Simulation summary

- 3C-SiC (space group F-43m), Zn at the Si position (Zn_Si), q = -2, n_def = 1 × 10²⁰ cm⁻³, no scattering by free carriers: PBEsol (partly with r2SCAN force constants) + T-matrix and Boltzmann transport (remark: the same calculation in r2SCAN missed its lab check on dopants that give free carriers; the defect's scattering is probably a little low) mean phonon-defect scattering rate at 2 THz (force-constant perturbation only) 0.043 ns⁻¹, mean phonon-defect scattering rate at 3 THz (force-constant perturbation only) 0.22 ns⁻¹, mean phonon-defect scattering rate at 4 THz (force-constant perturbation only) 0.89 ns⁻¹, mean phonon-defect scattering rate at 6 THz (force-constant perturbation only) 15 ns⁻¹, mean phonon-defect scattering rate at 8 THz (force-constant perturbation only) 110 ns⁻¹, mean phonon-defect scattering rate at 12 THz (force-constant perturbation only) 75 ns⁻¹